an independent-particle absorption spectrum (r2SCAN, shifted to HSE06's gap) gives antifluorite Li2S (Fm-3m) (gap: HSE06, wavelength: 589, thickness: 500) an Abbe value of 26.4.
an independent-particle absorption spectrum (r2SCAN+rVV10, shifted to HSE06's gap) predicts that KNaLuF5 (C222_1) (gap: HSE06, wavelength: 589, thickness: 500) has an Abbe value of 115.0.
an independent-particle absorption spectrum (r2SCAN, shifted to HSE06's gap) predicts that KSbO2 (C2/c) (gap: HSE06, wavelength: 589, thickness: 500) has an Abbe value of 17.4.
r2SCAN with independent particles and HSE06's gap predicts that hexagonal YAlO3 (P6_3/mmc) has an Abbe value of 53.1.
an independent-particle absorption spectrum (r2SCAN, shifted to G0W0's gap) predicts that rutile TiO2 has an Abbe value of 15.8, a polarization anisotropy of the absorption onset of 0.06 eV, a maximum theoretical power conversion efficiency (PCE) of a solar absorber layer 500 nm thick of 0.4 %, an abs. coeff. (315 nm) of 2.01 per μm, a 315 nm birefringence of 0.377 and a refractive index at 315 nm of 3.33. Experimentally, TiO2 (P42/mnm) has a size of the birefringence of 0.29 (rutile, at 589 nm, uniaxial positive) and a refractive index of 2.9 (rutile, larger of the two principal indices).
an independent-particle absorption spectrum (r2SCAN, shifted to HSE06's gap) predicts that InGaTeO6 (P312) (gap: HSE06, wavelength: 1064, thickness: 500) has an Abbe value of 22.0.
an independent-particle absorption spectrum (r2SCAN+rVV10, shifted to G0W0's gap) gives InHfBr3F2 (Cm) an Abbe value of 29.9, a polarization anisotropy of the absorption onset of 0.32 eV, an abs. coeff. (230 nm) of 1.09 per μm, a 230 nm birefringence of 0.403, a refractive index at 230 nm of 2.53 and a calculated absorption onset relative to the band gap of 0.70 eV.
an independent-particle absorption spectrum (r2SCAN+rVV10, shifted to G0W0's gap) predicts that K2SnGeH6 (Pm) (gap: G0W0, wavelength: 1550, thickness: 500) has an Abbe value of 15.4.